GePS (space group No. 52)
functional: r2SCAN+rVV10 shifted to the HSE06 gap
refractive index at 589 nm (along a): 2.98
refractive index at 589 nm (along b): 3.09
refractive index at 589 nm (along c): 2.91

huntite-type YGa₃(BO₃)₄
functional: r2SCAN shifted to the HSE06 gap
refractive index at 589 nm (across c): 1.81
refractive index at 589 nm (along c): 1.74

Ba₃Mg₂Bi₄ (space group No. 12)
functional: r2SCAN+rVV10 shifted to the HSE06 gap
refractive index at 589 nm (at 17° from a): 3.29
refractive index at 589 nm (along b): 3.65
refractive index at 589 nm (at 44° from c): 3.94

Ba₃WP₄ (space group No. 61)
functional: r2SCAN+rVV10 shifted to the HSE06 gap
refractive index at 589 nm (along a): 3.77
refractive index at 589 nm (along b): 3.51
refractive index at 589 nm (along c): 3.26

KSb₂O₄(PO₄) (space group No. 15)
functional: r2SCAN shifted to the HSE06 gap
refractive index at 589 nm (at 19° from a): 1.73
refractive index at 589 nm (at 13° from c): 1.74
refractive index at 589 nm (along b): 1.74

Bi3ScSe6 (space group P21/m)
functional: r2SCAN+rVV10 shifted to the HSE06 gap
refractive index at 589 nm (at 27° from c): 4.63
refractive index at 589 nm (along b): 4.70
refractive index at 589 nm (at 11° from a): 5.28

CsLi₂TeI (space group No. 107)
functional: r2SCAN+rVV10 shifted to the HSE06 gap
refractive index at 589 nm (across c): 2.06
refractive index at 589 nm (along c): 2.07

Tl₃ScPu₂Te₆ (space group No. 12)
functional: r2SCAN+rVV10 shifted to the HSE06 gap
refractive index at 589 nm (at 42° from c): 3.36
refractive index at 589 nm (along b): 3.55
refractive index at 589 nm (at 24° from a): 3.58

InSe (space group No. 58)
functional: r2SCAN+rVV10 shifted to the HSE06 gap
refractive index at 589 nm (along a): 3.78
refractive index at 589 nm (along b): 4.62
refractive index at 589 nm (along c): 3.54

Ag₂HgCl₄ (space group No. 82)
functional: r2SCAN+rVV10 shifted to the HSE06 gap
refractive index at 589 nm (across c): 2.22
refractive index at 589 nm (along c): 2.02

C₁₆H₁₄O₂ (space group No. 4)
functional: r2SCAN+rVV10 shifted to the HSE06 gap
refractive index at 589 nm (along b): 1.66
refractive index at 589 nm (at 37° from a): 1.87
refractive index at 589 nm (at 32° from c): 2.09

(H₃O)ClO₄ (space group No. 14)
functional: r2SCAN+rVV10 shifted to the HSE06 gap
refractive index at 589 nm (perpendicular to the ab plane): 1.56
refractive index at 589 nm (along b): 1.59
refractive index at 589 nm (along a): 1.60